DFT results

Compound, Space group, System, Method, Remark, Result
Bi2SSeTe, "Pm, No. 6", -, HSE06+D3, -, theoretical band gap 0.81 eV
Au9Ga2Bi, "P6/mmm, No. 191", "Zn atom occupying a Ga lattice site, 1 in 6", r²SCAN+D3(BJ)-ATM, -, substitution energy -0.10 eV
SrCa2Zn2, -, "(100) film, about 9 Å thick (on the ordered crystal's own axes)", optB88-vdW, -, work function 2.91 eV
Ca3In12Sn, P4/mmm, -, HSE, -, density of states within about 0.4 eV of the Fermi level 0.426 states/eV per atom
ordered MoS0.25Se1.5Te0.25, "Pm, No. 6", "neutral Mo vacancy (site 3 of 4), 24-atom cell", PBEsol+DMFT, -, largest lasting moment of a d shell in the paramagnet 0.182 μB; largest instantaneous moment of a d shell 1.779 μB
HfZr2Zn3, "P4/mmm, No. 123", "(1 1 0)-oriented surface, 4.6 Å film", r²SCAN+SOC, doubtful: the cell's symmetry or starting geometry may have kept it from a lower structure, work function 4.20 eV
In4Ga3As6Sb, Cm, "Se substituting for As (site 2 of 6), 1 in 18", PET-OMAD-S+D3(BJ) (machine-learned potential), -, substitution energy -0.46 eV
Sr2RuGa3, "P6_3/mmc, No. 194", "neutral Ru vacancy, 36-atom cell", optPBE-vdW, -, density of states within about 0.4 eV of the Fermi level 0.634 states/eV per atom
Y6BiP2Te3, "P-1, No. 2", "Sc atom occupying an Y lattice site (next to 1 Bi, 2 P and 3 Te), 1 in 18", r²SCAN, -, substitution energy 0.66 eV
CoPt3Ni2, C2/m, "neutral Co-on-Ni antisite (site 2 of 3), 36-atom cell", r²SCAN, "doubtful: the cells may be in different spin or electronic states, so their differences needn't come from the stated change", density of states within about 0.4 eV of the Fermi level 0.902 states/eV per atom; spin polarisation near the Fermi level -60.09 %
ordered AgInS1.5Te0.5, "C2, No. 5", -, GGA-PBEsol, -, theoretical widest gap near the Fermi level 0.203 eV; theoretical gap between filled and empty levels 0.203 eV
Sc2ZrO, "P6_3/mmc, No. 194", "(10-10)-oriented surface, 5.4 Å film", GGA-PBEsol, -, theoretical band gap 0.00 eV